Relaxed structures from a DFT study of interstitial H near the interface of amorphous La2O3 on amorphous HfO2

They can include metastable forms and reference structures, such as a clean host or a free molecule. Learned potentials proposed many of the starting structures, and made any amorphous part.

A periodic cell (HHf40La36O134, charge +1), relaxed in r2SCAN:
211
Lattice="11 0 0 0 11 0 0 0 24.8596" pbc="T T T"
La 1.981 9.18 0.083
La 1.234 4.708 0.293
O 4.437 6.156 0.297
Hf 9.684 7.121 0.345
O 8.285 2.164 0.366
O 0.608 7.35 0.852
La 7.618 10.55 0.908
O 0.72 10.833 0.889
La 4.379 1.953 1.105
O 0.327 3.043 1.504
La 7.597 4.36 1.459
O 8.903 8.535 1.454
O 5.927 8.562 1.586
O 9.501 5.658 1.746
O 2.906 8.571 2.055
O 6.019 0.603 2.259
O 3.745 3.812 2.381
La 4.06 6.026 2.845
La 0.772 0.814 2.976
O 6.397 5.721 3.053
O 3.258 0.839 3.178
La 4.58 9.796 3.217
La 0.798 7.982 3.3
O 9.516 0.154 3.432
La 7.736 7.706 3.407
O 8.18 3.471 3.531
La 10.611 4.294 3.673
O 1.601 5.905 3.792
La 7.585 1.234 4.003
La 3.47 2.806 4.544
O 9.765 7.852 4.489
O 6.649 9.432 4.509
O 1.106 10.026 4.495
O 0.978 2.603 4.556
O 3.915 8.204 4.978
O 4.302 4.969 5.068
O 5.788 2.267 5.254
La 6.635 4.519 5.276
La 9.898 10.086 5.692
O 7.347 6.678 5.82
O 10 4.382 5.868
O 8.518 0.944 6.214
La 2.675 10.54 6.194
La 2.634 6.431 6.305
La 5.727 8.279 6.498
La 9.629 6.569 6.644
O 0.701 7.661 6.571
O 2.818 1.971 6.767
La 0.463 2.676 6.916
O 5.094 10.523 7.081
O 0.608 10.903 7.225
La 6.594 1.282 7.399
O 1.653 4.606 7.661
O 9.131 8.836 7.663
O 3.078 8.795 7.823
O 6.444 3.603 7.869
O 4.312 5.884 7.957
La 3.913 3.538 8.26
La 0.73 8.89 8.538
O 9.588 5.982 8.977
O 5.92 8.157 9.074
La 4.419 10.079 9.312
O 0.368 2.476 9.365
O 7.35 0.18 9.53
O 4.499 1.437 9.513
La 7.627 4.829 9.529
La 8.068 8.888 9.665
La 0.647 5.045 9.901
La 4.053 6.72 9.981
La 9.637 0.988 10.148
O 1.793 7.204 10.103
O 2.166 10.298 10.127
O 2.853 4.036 10.356
O 10.225 9.621 10.431
O 8.646 3.124 10.539
La 2.095 1.49 10.655
O 5.781 4.144 11.116
La 6.194 1.821 11.283
O 4.585 8.781 11.748
O 7.833 5.893 11.753
La 1.087 8.952 11.822
H 5.526 9.034 11.901
O 8.364 1.059 12.184
O 0.078 1.34 12.179
O 3.802 1.635 12.342
O 10.736 7.055 12.315
O 7.455 9.45 12.347
O 0.91 4.631 12.384
O 4.381 5.948 12.355
La 9.551 3.204 12.85
La 3.147 3.913 12.75
Hf 6.322 5.135 12.818
La 8.633 7.613 13.106
O 7.152 3.279 13.318
O 2 10.676 13.274
O 2.208 7.492 13.447
Hf 4.219 7.63 13.527
O 5.985 0.749 13.594
Hf 7.958 10.87 13.642
O 6.23 7.142 13.732
Hf 0.724 6.141 13.768
Hf 3.836 0.375 13.983
Hf 0.381 0.607 14.118
O 9.847 9.873 14.052
O 5.202 4.371 14.476
O 4.382 9.443 14.476
O 9.607 1.58 14.575
O 1.38 2.272 14.583
O 10.579 4.548 14.684
O 7.923 5.808 14.833
O 2.387 5.043 14.86
Hf 6.27 2.428 14.956
O 10.331 7.244 14.998
O 4.19 1.982 15.069
O 7.662 8.966 15.418
O 4.453 7.062 15.519
O 7.496 0.757 15.648
Hf 6.615 7.098 15.8
Hf 1.122 3.699 15.926
O 2.742 10.891 15.945
Hf 9.737 8.927 16.034
O 8.049 3.317 16.066
Hf 4.126 4.85 16.141
Hf 9.399 5.399 16.155
O 10.988 10.968 16.15
O 5.147 0.04 16.538
Hf 3.973 9.135 16.475
Hf 9.279 1.447 16.677
O 5.429 3.034 16.866
O 2.884 3.414 16.862
O 0.397 5.656 16.872
O 8.659 7.167 17.019
O 10.685 2.914 17.135
Hf 6.852 10.259 17.068
Hf 3.758 1.517 17.183
O 5.937 5.565 17.202
O 2.245 8.372 17.188
O 5.79 8.448 17.242
O 8.848 10.427 17.415
Hf 1.44 10.331 17.549
O 3.342 6.02 17.63
O 10.85 8.903 17.721
Hf 7.095 3.656 17.87
O 1.839 1.359 18.044
O 8.757 4.865 18.056
O 7.863 1.792 18.189
Hf 1.423 6.591 18.292
O 3.486 10.302 18.296
O 1.424 4.508 19
Hf 4.825 6.25 18.974
O 6.266 10.319 19.008
O 10.111 1.042 19.058
O 4.618 1.685 19.146
Hf 0.583 2.629 19.153
Hf 8.883 6.502 19.199
O 8.472 8.49 19.208
Hf 9.853 9.995 19.317
O 6.841 6.499 19.633
O 10.854 6.936 19.641
O 0.924 10.287 19.562
O 4.463 4.545 19.827
O 7.047 3.416 19.871
Hf 4.484 10.787 19.963
O 2.727 6.631 20.08
O 4.781 7.944 20.086
Hf 6.688 8.61 20.157
Hf 8.444 1.844 20.344
O 9.95 3.277 20.303
O 1.728 2.597 20.826
Hf 5.268 2.834 20.793
Hf 2.435 4.668 20.822
O 8.505 10.747 20.779
O 10.343 9.091 21.237
O 3.164 9.648 21.174
O 9.065 5.841 21.281
O 5.757 9.943 21.421
O 0.649 5.2 21.499
Hf 1.228 9.929 21.474
O 6.718 1.663 21.632
O 4.137 1.052 21.665
O 7.582 7.93 21.802
Hf 10.822 7.014 21.936
Hf 3.619 7.637 21.853
O 3.735 3.497 22.02
Hf 10.115 4.025 22.267
O 6.129 4.225 22.305
O 9.097 2.182 22.404
O 1.544 8.105 22.427
Hf 7.365 5.931 22.506
Hf 8.58 9.56 22.534
O 2.992 5.834 22.594
O 1.093 0.427 22.685
O 5.39 6.673 22.687
Hf 2.491 2.002 22.811
Hf 5.006 10.699 23.135
O 0.66 3.122 23.351
O 8.405 4.379 23.428
O 9.722 8.085 23.377
Hf 7.267 2.552 23.489
Hf 4.521 4.762 23.614
O 10.61 5.737 23.658
O 4.123 8.806 23.655
O 6.713 9.425 23.841
O 9.088 10.738 23.961
O 3.367 0.566 24.132
O 6.066 0.978 24.203
O 3.088 3.377 24.369
O 7.439 6.619 24.453
La 10.49 1.438 24.573
Hf 5.702 7.737 24.657
O 5.863 3.621 24.77

A periodic cell (HHf40La36O134, charge +1), relaxed in r2SCAN:
211
Lattice="11 0 0 0 11 0 0 0 24.8596" pbc="T T T"
La 1.98 9.15 0.097
La 1.22 4.691 0.322
O 4.43 6.157 0.292
Hf 9.673 7.104 0.35
O 8.285 2.167 0.366
O 0.597 7.338 0.862
La 7.616 10.539 0.924
O 0.718 10.81 0.881
La 4.369 1.938 1.104
O 0.327 3.01 1.511
La 7.584 4.347 1.478
O 8.88 8.506 1.46
O 5.916 8.566 1.583
O 9.513 5.611 1.721
O 2.899 8.534 2.067
O 6.011 0.592 2.263
O 3.72 3.794 2.372
La 4.04 5.998 2.845
La 0.758 0.781 2.976
O 3.246 0.825 3.138
O 6.376 5.709 3.061
La 4.56 9.779 3.23
La 0.792 7.953 3.32
O 9.483 0.135 3.411
La 7.702 7.697 3.427
O 8.156 3.462 3.553
La 10.601 4.254 3.688
O 1.573 5.862 3.782
La 7.559 1.221 4.022
La 3.452 2.765 4.542
O 9.743 7.821 4.481
O 6.603 9.402 4.521
O 1.096 10.008 4.494
O 0.968 2.562 4.563
O 3.864 8.2 5.008
O 4.275 4.933 5.05
O 5.758 2.24 5.28
La 6.597 4.498 5.301
La 9.881 10.065 5.68
O 7.326 6.652 5.836
O 10.014 4.345 5.886
O 8.48 0.895 6.208
La 2.655 10.477 6.241
La 2.604 6.386 6.315
La 5.669 8.228 6.54
La 9.617 6.534 6.625
O 0.681 7.652 6.552
O 2.818 1.931 6.774
La 0.472 2.623 6.934
O 5.082 10.46 7.142
O 0.561 10.87 7.218
La 6.573 1.221 7.435
O 9.123 8.808 7.649
O 1.66 4.56 7.67
O 6.451 3.56 7.897
O 4.328 5.868 7.888
O 3.043 8.757 7.864
La 3.926 3.507 8.253
La 0.665 8.842 8.55
O 9.596 5.983 8.963
O 5.889 8.124 9.118
O 0.413 2.433 9.388
La 4.36 10.013 9.4
O 4.53 1.403 9.549
La 7.668 4.784 9.539
O 7.433 0.175 9.551
La 8.063 8.838 9.614
La 0.634 4.998 9.906
La 4.024 6.647 9.981
O 1.739 7.123 10.03
O 2.051 10.365 10.045
La 9.696 0.911 10.2
O 2.905 4.066 10.36
O 10.17 9.51 10.508
O 8.767 3.133 10.578
La 2.129 1.498 10.697
O 5.865 4.136 11.146
La 6.243 1.8 11.31
O 3.949 8.616 11.603
O 7.855 5.986 11.708
La 1.316 8.867 11.787
O 8.403 1.036 12.221
O 0.109 1.331 12.231
O 10.822 7.021 12.322
O 3.882 1.636 12.358
O 0.955 4.599 12.418
O 4.431 5.918 12.372
O 7.392 9.549 12.392
H 6.575 9.122 12.693
La 3.201 3.915 12.763
Hf 6.392 5.186 12.822
La 9.631 3.18 12.859
La 8.776 7.637 13.054
O 7.223 3.321 13.336
O 2.06 10.713 13.25
Hf 4.2 7.698 13.359
O 6.258 7.292 13.633
O 2.205 7.495 13.602
O 6.054 0.797 13.653
Hf 8.078 0.023 13.833
Hf 0.759 6.117 13.816
Hf 3.897 0.395 14.004
Hf 0.449 0.567 14.149
O 9.862 9.857 14.083
O 4.45 9.457 14.423
O 5.255 4.41 14.481
O 9.574 1.481 14.587
O 1.327 2.273 14.644
O 10.578 4.54 14.709
O 7.903 5.861 14.753
O 2.402 5.023 14.87
Hf 6.281 2.513 14.962
O 10.315 7.232 14.981
O 4.189 2.038 15.063
O 7.652 9.055 15.389
O 4.482 7.068 15.474
O 7.495 0.842 15.726
Hf 6.589 7.167 15.721
O 2.73 10.885 15.908
Hf 1.135 3.718 15.979
O 8.075 3.397 16.074
Hf 4.143 4.898 16.128
Hf 9.358 5.408 16.124
Hf 9.723 8.9 16.064
O 10.995 10.976 16.184
Hf 3.966 9.118 16.411
O 5.129 0.051 16.484
Hf 9.31 1.447 16.753
O 5.451 3.058 16.877
O 2.913 3.442 16.88
O 0.379 5.674 16.865
O 8.634 7.2 16.974
Hf 6.829 10.289 17.072
Hf 3.768 1.541 17.177
O 10.689 2.924 17.163
O 5.949 5.601 17.188
O 2.242 8.377 17.165
O 5.785 8.478 17.204
O 8.837 10.418 17.423
O 3.343 6.046 17.62
Hf 1.455 10.331 17.552
O 10.856 8.891 17.733
Hf 7.104 3.699 17.884
O 1.855 1.37 18.033
O 8.773 4.901 18.055
O 7.871 1.827 18.207
Hf 1.419 6.607 18.283
O 3.5 10.302 18.269
O 10.111 1.043 19.01
O 1.423 4.51 18.986
Hf 4.832 6.261 18.96
O 6.264 10.327 19.005
O 4.623 1.689 19.137
Hf 0.593 2.631 19.162
Hf 8.891 6.51 19.22
O 8.476 8.493 19.209
Hf 9.856 9.997 19.321
O 6.844 6.505 19.634
O 10.863 6.942 19.647
O 0.926 10.304 19.566
O 4.468 4.554 19.815
O 7.052 3.44 19.882
Hf 4.476 10.788 19.953
O 2.724 6.639 20.072
O 4.783 7.953 20.072
Hf 6.689 8.614 20.157
O 9.958 3.264 20.308
Hf 8.438 1.853 20.354
O 1.735 2.602 20.826
Hf 5.268 2.842 20.79
Hf 2.44 4.679 20.814
O 8.518 10.757 20.779
O 10.346 9.091 21.24
O 3.162 9.649 21.164
O 9.068 5.845 21.277
O 5.755 9.949 21.413
O 0.649 5.194 21.492
Hf 1.229 9.931 21.478
O 6.719 1.671 21.627
O 4.137 1.056 21.656
Hf 3.624 7.64 21.848
O 7.583 7.933 21.797
Hf 10.832 7.011 21.945
O 3.734 3.503 22.014
Hf 10.12 4.023 22.275
O 6.123 4.229 22.307
O 9.096 2.18 22.41
O 1.547 8.107 22.432
Hf 7.361 5.931 22.503
Hf 8.583 9.556 22.542
O 2.995 5.839 22.58
O 1.089 0.436 22.676
O 5.39 6.68 22.68
Hf 2.491 2.007 22.809
Hf 5.006 10.701 23.13
O 0.656 3.119 23.358
O 8.405 4.382 23.419
O 9.72 8.077 23.38
Hf 7.266 2.554 23.495
Hf 4.516 4.762 23.617
O 10.617 5.732 23.654
O 4.122 8.809 23.65
O 6.713 9.423 23.837
O 9.086 10.729 23.972
O 3.366 0.57 24.12
O 6.067 0.975 24.2
O 3.083 3.381 24.365
O 7.433 6.615 24.45
La 10.49 1.425 24.575
Hf 5.7 7.739 24.656
O 5.86 3.621 24.77

A periodic cell (HHf40La36O134, charge +1), relaxed in r2SCAN:
211
Lattice="11 0 0 0 11 0 0 0 24.8596" pbc="T T T"
La 1.987 9.167 0.088
La 1.232 4.695 0.309
O 4.435 6.159 0.291
Hf 9.683 7.115 0.342
O 8.283 2.163 0.369
O 0.607 7.346 0.85
La 7.619 10.549 0.913
O 0.725 10.823 0.882
La 4.369 1.949 1.101
O 8.9 8.528 1.449
O 0.314 3.03 1.502
La 7.596 4.361 1.451
O 5.925 8.568 1.579
O 9.502 5.654 1.745
O 2.906 8.546 2.058
O 6.007 0.602 2.258
O 3.695 3.811 2.36
La 4.038 6.019 2.832
La 0.751 0.811 2.966
O 6.378 5.713 3.043
O 3.243 0.828 3.172
La 4.571 9.79 3.216
La 0.774 7.974 3.296
O 9.485 0.15 3.397
La 7.716 7.701 3.396
O 8.166 3.479 3.53
La 10.597 4.29 3.683
O 1.579 5.897 3.794
La 7.573 1.245 3.991
O 0.965 2.593 4.55
La 3.455 2.793 4.536
O 9.738 7.848 4.476
O 6.624 9.412 4.508
O 1.074 10.019 4.471
O 4.284 4.965 5.04
O 3.879 8.215 4.988
O 5.778 2.278 5.253
La 6.612 4.523 5.262
La 9.865 10.075 5.681
O 7.325 6.673 5.811
O 9.991 4.38 5.872
O 8.502 0.945 6.192
La 2.639 10.497 6.171
La 2.59 6.406 6.285
O 0.674 7.677 6.534
La 5.699 8.252 6.498
La 9.605 6.571 6.635
O 2.815 1.946 6.741
La 0.468 2.638 6.91
O 5.067 10.511 7.063
O 0.58 10.89 7.189
La 6.588 1.276 7.387
O 1.635 4.579 7.652
O 9.094 8.847 7.67
O 3.049 8.752 7.832
O 6.446 3.565 7.933
O 4.295 5.872 7.91
La 3.883 3.522 8.264
La 0.674 8.879 8.53
O 9.582 6.018 8.955
O 5.878 8.178 9.097
La 4.388 10.064 9.256
O 0.469 2.397 9.353
O 7.37 0.244 9.53
O 4.444 1.427 9.553
La 7.666 4.83 9.556
La 8.034 8.919 9.697
La 0.559 4.973 9.914
La 3.94 6.706 9.927
O 1.674 7.168 10.069
O 2.137 10.294 10.118
La 9.665 1.005 10.171
O 2.886 4.154 10.349
O 10.226 9.619 10.425
O 9.007 3.326 10.552
La 2.107 1.441 10.724
O 5.836 4.097 11.158
La 6.138 1.79 11.309
O 7.775 6.01 11.699
O 4.015 8.761 11.69
La 1.092 8.87 11.81
H 3.65 9.633 11.895
O 8.355 1.164 12.157
O 0.087 1.296 12.208
O 4.427 5.998 12.3
O 10.727 7.013 12.343
O 7.624 9.543 12.343
O 3.849 1.657 12.382
O 0.921 4.602 12.408
La 3.177 3.965 12.718
Hf 6.36 5.168 12.82
La 9.617 3.21 12.879
La 8.635 7.667 13.114
O 2.073 10.693 13.216
O 7.201 3.327 13.351
O 2.187 7.459 13.539
Hf 4.21 7.63 13.516
O 6.023 0.78 13.627
Hf 8.041 10.96 13.65
O 6.223 7.189 13.738
Hf 0.713 6.121 13.807
Hf 3.878 0.418 14.045
Hf 0.432 0.557 14.133
O 9.912 9.855 14.079
O 4.384 9.452 14.428
O 5.213 4.416 14.47
O 9.604 1.496 14.562
O 1.363 2.253 14.614
O 10.586 4.53 14.72
O 7.917 5.822 14.817
O 2.398 5.012 14.869
Hf 6.303 2.48 14.966
O 10.32 7.228 15.022
O 4.204 2.044 15.096
O 7.673 8.986 15.426
O 4.434 7.081 15.519
O 7.499 0.794 15.68
Hf 6.611 7.112 15.797
O 2.723 10.899 15.917
Hf 1.135 3.688 15.952
Hf 9.739 8.919 16.05
O 8.075 3.343 16.074
Hf 4.129 4.847 16.143
Hf 9.388 5.402 16.155
O 10.994 10.977 16.183
Hf 3.969 9.129 16.442
O 5.131 0.036 16.479
Hf 9.297 1.435 16.692
O 5.451 3.056 16.883
O 2.895 3.417 16.897
O 0.398 5.655 16.879
O 8.642 7.168 17.022
Hf 6.848 10.275 17.049
Hf 3.771 1.527 17.198
O 10.693 2.903 17.152
O 5.939 5.583 17.199
O 2.251 8.379 17.189
O 5.781 8.465 17.224
O 8.845 10.425 17.425
O 3.341 6.019 17.628
Hf 1.448 10.332 17.559
O 10.855 8.897 17.733
Hf 7.115 3.666 17.889
O 1.852 1.36 18.053
O 8.775 4.871 18.067
O 7.883 1.806 18.202
Hf 1.424 6.593 18.293
O 3.503 10.318 18.271
O 1.422 4.508 19.005
Hf 4.827 6.252 18.97
O 6.265 10.324 18.992
O 10.118 1.038 19.069
O 4.632 1.686 19.144
Hf 0.586 2.627 19.162
Hf 8.888 6.506 19.209
O 8.479 8.491 19.212
Hf 9.858 9.993 19.324
O 6.844 6.501 19.632
O 0.933 10.287 19.567
O 10.86 6.937 19.651
O 4.469 4.546 19.827
O 7.056 3.422 19.885
Hf 4.486 10.784 19.958
O 2.732 6.632 20.08
O 4.784 7.951 20.076
Hf 6.692 8.615 20.15
O 9.955 3.273 20.313
Hf 8.449 1.842 20.353
O 1.735 2.597 20.831
Hf 5.273 2.836 20.797
Hf 2.439 4.67 20.822
O 8.503 10.744 20.781
O 10.348 9.093 21.242
O 3.166 9.646 21.166
O 9.068 5.841 21.285
O 5.76 9.947 21.413
O 0.653 5.196 21.504
Hf 1.232 9.928 21.478
O 6.72 1.662 21.637
O 4.138 1.052 21.658
Hf 3.624 7.637 21.848
O 7.58 7.93 21.797
Hf 10.829 7.011 21.939
O 3.738 3.497 22.02
Hf 10.117 4.025 22.275
O 6.129 4.225 22.309
O 9.098 2.18 22.413
O 1.549 8.104 22.43
Hf 7.365 5.931 22.505
Hf 8.579 9.556 22.537
O 2.996 5.836 22.59
O 1.093 0.429 22.683
O 5.392 6.676 22.681
Hf 2.491 2.003 22.809
Hf 5.01 10.702 23.13
O 0.66 3.118 23.355
O 8.404 4.38 23.432
O 9.719 8.078 23.374
Hf 7.266 2.551 23.493
Hf 4.519 4.762 23.614
O 4.126 8.809 23.649
O 10.613 5.732 23.661
O 6.715 9.425 23.835
O 9.087 10.731 23.965
O 3.37 0.567 24.126
O 6.065 0.977 24.205
O 3.086 3.377 24.365
O 7.437 6.618 24.452
La 10.489 1.43 24.569
Hf 5.702 7.74 24.651
O 5.858 3.62 24.773

A periodic cell (HHf40La36O134, charge -1), relaxed in r2SCAN:
211
Lattice="11 0 0 0 11 0 0 0 24.8596" pbc="T T T"
La 1.957 9.181 0.085
La 1.221 4.729 0.341
O 4.447 6.181 0.308
Hf 9.646 7.12 0.349
O 8.287 2.189 0.373
O 0.576 7.36 0.855
O 0.705 10.846 0.889
La 7.629 10.585 0.953
La 4.344 1.98 1.118
O 0.309 3.047 1.512
La 7.541 4.371 1.51
O 8.884 8.536 1.469
O 5.906 8.597 1.592
O 9.468 5.651 1.749
O 2.87 8.571 2.044
O 5.969 0.634 2.253
O 3.716 3.826 2.39
La 4.003 6.074 2.888
La 0.683 0.814 2.987
O 6.339 5.749 3.062
O 3.191 0.854 3.204
La 4.523 9.817 3.205
La 0.721 7.963 3.298
O 9.392 0.192 3.37
La 7.669 7.722 3.425
O 8.095 3.485 3.573
La 10.545 4.293 3.703
O 1.514 5.862 3.681
La 7.46 1.246 4.068
O 9.704 7.834 4.488
O 6.619 9.512 4.477
O 1.001 10.014 4.468
O 0.893 2.586 4.577
La 3.375 2.852 4.553
O 3.904 8.141 4.875
O 4.21 4.989 5.079
O 5.679 2.32 5.309
La 6.541 4.556 5.352
La 9.785 10.087 5.681
O 7.271 6.739 5.794
O 9.939 4.396 5.893
O 8.4 0.92 6.228
La 2.582 10.646 6.167
La 2.598 6.508 6.405
La 5.654 8.376 6.476
O 0.59 7.611 6.587
La 9.529 6.569 6.693
O 2.723 2.014 6.804
La 0.379 2.714 6.98
O 5.005 10.62 7.019
O 0.473 10.952 7.165
La 6.524 1.312 7.505
O 1.636 4.619 7.674
O 9.065 8.829 7.652
O 2.939 8.919 7.672
O 6.46 3.684 7.849
O 4.318 5.939 7.907
La 3.882 3.579 8.237
La 0.593 8.948 8.508
O 5.753 8.371 8.908
O 9.554 5.931 9.045
La 4.262 10.143 9.309
O 4.572 1.495 9.444
O 0.221 2.499 9.398
O 7.303 0.145 9.624
La 7.645 4.736 9.645
La 7.919 8.824 9.706
O 1.86 7.172 9.929
La 0.693 5.142 9.96
La 4.271 6.727 10.025
O 1.997 10.442 9.999
La 9.595 0.845 10.263
O 2.85 3.978 10.327
O 10.172 9.487 10.433
O 8.392 2.836 10.583
La 1.979 1.593 10.661
H 6.776 6.747 10.748
O 5.785 4.09 11.222
La 6.205 1.744 11.336
O 3.968 8.636 11.572
La 1.39 8.783 11.709
O 0.025 1.348 12.172
O 8.278 5.263 12.195
O 7.525 9.253 12.232
O 3.774 1.571 12.281
O 10.905 6.977 12.25
O 1.012 4.568 12.415
O 4.42 5.937 12.373
O 8.413 0.943 12.462
La 3.265 3.905 12.717
La 9.407 3.225 12.888
Hf 6.369 5.087 12.907
La 8.755 7.426 12.973
O 1.905 10.524 13.277
O 7.054 3.136 13.414
Hf 4.293 7.738 13.352
O 5.916 0.63 13.642
O 2.297 7.418 13.57
Hf 7.739 10.581 13.643
O 6.299 7.125 13.673
Hf 0.812 6.097 13.797
Hf 3.649 0.445 13.984
Hf 0.269 0.468 13.995
O 9.767 9.927 14.089
O 1.77 1.921 14.387
O 4.364 9.522 14.414
O 5.214 4.439 14.524
O 10.62 4.571 14.701
O 10.208 1.988 14.88
O 2.336 4.859 14.855
O 7.924 5.785 14.925
O 10.339 7.268 14.92
Hf 6.291 2.252 15.036
O 4.244 2.019 15.068
O 7.652 8.968 15.396
O 4.499 7.152 15.49
O 7.72 0.726 15.572
Hf 1.045 3.305 15.601
Hf 6.593 7.079 15.768
Hf 9.772 8.918 16.029
O 2.826 10.887 15.994
O 8.066 3.243 16.12
Hf 4.039 4.751 16.144
O 0.065 10.837 16.115
Hf 9.468 5.428 16.194
Hf 4.031 9.116 16.403
O 5.297 0.167 16.528
Hf 9.359 1.479 16.774
O 2.748 3.297 16.799
O 5.38 3.052 16.923
O 0.327 5.852 16.941
O 8.717 7.21 17.041
Hf 6.911 10.265 17.096
Hf 3.777 1.506 17.202
O 10.778 2.99 17.195
O 5.931 5.564 17.218
O 2.322 8.373 17.184
O 5.835 8.479 17.245
O 8.903 10.408 17.427
Hf 1.49 10.294 17.55
O 3.344 5.985 17.615
O 10.9 8.868 17.749
Hf 7.087 3.684 17.86
O 1.864 1.304 18.094
O 8.755 4.882 18.062
O 7.845 1.777 18.21
Hf 1.435 6.637 18.297
O 3.575 10.305 18.283
Hf 4.842 6.262 18.945
O 10.144 1.064 18.956
O 1.459 4.567 19.035
O 6.316 10.328 19.032
Hf 0.656 2.682 19.113
O 4.631 1.694 19.173
Hf 8.922 6.535 19.183
O 8.502 8.519 19.241
Hf 9.894 10.01 19.313
O 6.874 6.521 19.636
O 0.951 10.281 19.574
O 10.873 6.97 19.706
O 4.491 4.57 19.836
O 7.065 3.438 19.866
Hf 4.521 10.794 19.966
O 2.77 6.662 20.105
O 4.807 7.964 20.07
Hf 6.709 8.61 20.168
Hf 8.465 1.869 20.334
O 10.004 3.258 20.306
O 1.776 2.633 20.833
Hf 5.287 2.854 20.798
Hf 2.46 4.705 20.84
O 8.574 10.803 20.787
O 3.192 9.666 21.184
O 9.08 5.845 21.287
O 10.362 9.124 21.267
O 5.79 9.954 21.441
O 0.672 5.222 21.528
Hf 1.251 9.946 21.484
O 6.746 1.691 21.63
O 4.161 1.069 21.681
Hf 3.643 7.655 21.846
O 7.609 7.95 21.819
Hf 10.83 7.035 21.946
O 3.764 3.522 22.038
Hf 10.13 4.047 22.27
O 6.144 4.25 22.317
O 9.109 2.209 22.418
O 1.56 8.122 22.434
Hf 7.381 5.947 22.507
Hf 8.594 9.591 22.545
O 3.011 5.864 22.613
O 1.103 0.456 22.679
O 5.406 6.703 22.687
Hf 2.501 2.033 22.809
Hf 5.013 10.718 23.149
O 0.669 3.142 23.361
O 8.415 4.402 23.433
O 9.728 8.112 23.395
Hf 7.277 2.577 23.498
Hf 4.528 4.789 23.63
O 10.609 5.752 23.673
O 4.128 8.83 23.674
O 6.725 9.448 23.862
O 9.088 10.757 23.985
O 3.367 0.592 24.139
O 6.072 1.002 24.204
O 3.082 3.414 24.377
O 7.443 6.638 24.459
La 10.49 1.464 24.571
Hf 5.706 7.766 24.665
O 5.858 3.635 24.78
